According to optB88-vdW//r2SCAN+rVV10, the reaction SiH(NMe2)3 → Si(NMe2)3* + H* (SiH(NMe2)3 = tris(dimethylamino)silane) at a full inhibitor layer of butanethiol (bound by BuSH → C4H9S* + ½ H2; 6.1 per nm²) on bare (110) face of tungsten (surface cell area 1.48 nm²) (remark: not checked against measurements; from a constrained structure, not a true saddle; the inhibitors move aside, over an unknown barrier) has a ΔE‡ relative to the separated reactants of 7.83 eV and an activation energy from the adsorbed state of 8.47 eV.